{"formula": "AuAg₂In", "sg": "I4/mmm", "xc": "HSE06", "remark": "doubtful: it includes the strain energy of another functional's geometry", "E_f [eV/atom]": -0.13}
{"formula": "Mg₃NF₃", "sg": "Pm3̄m", "xc": "PBEsol", "E_f [eV/atom]": -2.62}